MnNbPt2 (space group P4/mmm) | PET-OMat-S (machine-learned potential) | shear modulus (Hill average) 111.5 GPa | Young's modulus (Hill average) 279.1 GPa | elastic constant C11 282.5 GPa | elastic constant C12 138.4 GPa | elastic constant C13 134.5 GPa | elastic constant C33 310.2 GPa
Ba2SiSe4 (space group P21/m) | DFT-PBEsol | mean electronic relative permittivity 5.979 | long-wavelength refractive index (mean over directions) 2.445